First-principles data

titanium iron antimonide TiFeSb [F-43m, cubic], (111) surface; DFT (r2SCAN); r²SCAN adsorption energy of H -1.09 eV; r²SCAN adsorption energy of N -2.23 eV; r²SCAN adsorption energy difference ΔE_H* − ΔE_N* 1.14 eV
ThNbGe [I4/mmm], (001) surface; DFT (r2SCAN); r²SCAN adsorption energy of H -0.692 eV
C15 CaNi2 [Fd-3m], (111) surface; DFT (r2SCAN); r²SCAN adsorption energy of H -0.93 eV
Zr-Rh-Ga compound Zr2Rh5Ga [Pbam, orthorhombic]; DFT (r2SCAN); r²SCAN adsorption energy of H -1.00 eV; ΔE_ads(OH) at the r²SCAN level -1.447 eV; r2SCAN adsorption energy of H relative to that of OH 0.45 eV
zirconium monoboride [Pnma, orthorhombic], slab: large; DFT (r2SCAN); r²SCAN adsorption energy of H -1.33 eV
niobium sulfide Nb2S [C2/m, monoclinic], (001) surface; DFT (r2SCAN); r²SCAN adsorption energy of H -0.31 eV
(31-1)-oriented Ag7SeS3 surface [Cm, monoclinic]; DFT (r2SCAN); r²SCAN adsorption energy of H -0.50 eV; r²SCAN adsorption energy of Cl -0.05 eV; r²SCAN adsorption energy difference ΔE_H* − ΔE_Cl* -0.46 eV
lanthanum nickel silicide LaNiSi2 [Cmcm, orthorhombic], (131) surface; DFT (r2SCAN); r²SCAN adsorption energy of H -0.32 eV; r²SCAN adsorption energy of S -2.23 eV; r²SCAN adsorption energy difference ΔE_H* − ΔE_S* 1.91 eV
V-W-Cr compound V2WCr [Fm-3m, cubic], (110) surface, slab: large; DFT (r2SCAN); r²SCAN adsorption energy of H -1.01 eV; r²SCAN adsorption energy of S -3.26 eV; r²SCAN adsorption energy difference ΔE_H* − ΔE_S* 2.25 eV
Li [Fm-3m], (111) surface, slab: large; DFT (r2SCAN); r²SCAN adsorption energy of H -0.545 eV
KPtAs [P213], (110) surface; DFT (r2SCAN); r²SCAN adsorption energy of H -0.272 eV; ΔE_ads(CO) at the r²SCAN level -1.42 eV; r2SCAN adsorption energy of H relative to that of CO 1.15 eV
Hf-Pd-Al compound Hf3Pd3Al2 [Cmcm, orthorhombic], slab: large; DFT (r2SCAN) (remark: −1.18 eV on another face); r²SCAN adsorption energy of H -0.59 eV
cerium nickel silicide Ce2Ni3Si5 [Ibam, orthorhombic], (101) surface, slab: large; DFT (r2SCAN); r²SCAN adsorption energy of H -0.29 eV; r²SCAN adsorption energy of S -1.71 eV; r²SCAN adsorption energy difference ΔE_H* − ΔE_S* 1.42 eV
Mn-Fe-Al compound Mn2Fe5Al [I4/mmm, tetragonal], (114) surface, slab: large; DFT (r2SCAN); r²SCAN adsorption energy of H -0.658 eV
Zr2TaSi2 [P4/mbm]; DFT (r2SCAN); r²SCAN adsorption energy of H -1.44 eV; ΔE_ads(OH) at the r²SCAN level -2.543 eV; r2SCAN adsorption energy of H relative to that of OH 1.11 eV
Ta-Ru compound TaRu3 [Pm-3m, cubic], (111) surface; DFT (r2SCAN); r²SCAN adsorption energy of H -0.794 eV
TiCrC2 [R-3m], (10-14) surface, slab: large; DFT (r2SCAN); r²SCAN adsorption energy of H -0.37 eV; r²SCAN adsorption energy of N -0.31 eV; r²SCAN adsorption energy difference ΔE_H* − ΔE_N* -0.064 eV
Y-Pd compound Y3Pd5 [P-62m, hexagonal], (11-21) surface; DFT (r2SCAN); r²SCAN adsorption energy of H -0.63 eV; r²SCAN adsorption energy of S -2.695 eV; r²SCAN adsorption energy difference ΔE_H* − ΔE_S* 2.06 eV
barium copper silicide BaCu3Si2 [C2/m, monoclinic], (001) surface; DFT (r2SCAN); r²SCAN adsorption energy of H -0.35 eV; r²SCAN adsorption energy of O -1.69 eV; r²SCAN adsorption energy difference ΔE_H* − ΔE_O* 1.34 eV
D022 TaAl3 [I4/mmm], (112) surface; DFT (r2SCAN); r²SCAN adsorption energy of H -0.67 eV
Cr-Mn-Ga compound Cr2Mn3Ga [P-3m1, trigonal], (11-20) surface, slab: large; DFT (r2SCAN); r²SCAN adsorption energy of H -0.62 eV; ΔE_ads(CO) at the r²SCAN level -1.26 eV; r2SCAN adsorption energy of H relative to that of CO 0.64 eV
manganese niobium sulfide MnNb4S8 [P63/mmc, hexagonal], (0001) surface; DFT (r2SCAN); r²SCAN adsorption energy of H 0.14 eV; ΔE_ads(OH) at the r²SCAN level -0.66 eV; r2SCAN adsorption energy of H relative to that of OH 0.80 eV
(110)-oriented ordered Hf0.5Zr0.5Rh surface [Fm-3m, cubic], slab: large; DFT (r2SCAN); r²SCAN adsorption energy of H -0.683 eV
(10-12)-oriented hexagonal GaNiMn surface; DFT (r2SCAN); r²SCAN adsorption energy of H -0.64 eV; r²SCAN adsorption energy of Cl -1.67 eV; r²SCAN adsorption energy difference ΔE_H* − ΔE_Cl* 1.03 eV